Simulation summary

orthorhombic Hf3Zr2Mn(100) [Cmmm], d_slab = 7.3 Å
functional: LDA
remark: doubtful: it includes the strain energy of another functional's geometry
surface energy: 1.94 J/m²

tetragonal FeRh5Ga4(110) [P4/mmm], d_slab = 4.2 Å
functional: PBEsol
surface energy: 1.82 J/m²

hexagonal Ti4GeC2Bi(11-20) [P-6m2], d_slab = 7.9 Å
functional: HSE06
remark: doubtful: it includes the strain energy of another functional's geometry
surface energy: 1.79 J/m²

orthorhombic Pd2In(010) [Pnma], d_slab = 6.3 Å
functional: PBEsol
surface energy: 1.45 J/m²

Sr2Cu2HfSe5 [C2/m], (010) surface, 8.0 Å film
functional: rev-vdW-DF2
remark: doubtful: it includes the strain energy of another functional's geometry
surface energy: 0.60 J/m²

hexagonal TaNiGa(11-20) [P-6m2], d_slab = 6.2 Å
functional: PBEsol
surface energy: 2.39 J/m²

rhombohedral ScInSe2(11-20) [R-3m], d_slab = 5.8 Å
functional: PBEsol
surface energy: 0.70 J/m²

orthorhombic WMoC(100) [Pca21], d_slab = 9.0 Å
functional: PBEsol
surface energy: 3.45 J/m²

monoclinic PtPdSi2(010) [P21/m], d_slab = 7.1 Å
functional: LDA
remark: doubtful: it includes the strain energy of another functional's geometry
surface energy: 1.73 J/m²

UIrSi3 [I4mm], (100) surface, 8.2 Å film
functional: PBEsol
surface energy: 1.63 J/m²

hexagonal HfAuAl(11-20) [P63/mmc], d_slab = 6.7 Å
functional: r2SCAN
surface energy: 1.82 J/m²

GaAl4P2Sb3 [Cm], (010) surface, 8.3 Å film
functional: HSE03
remark: doubtful: it includes the strain energy of another functional's geometry
surface energy: 0.63 J/m²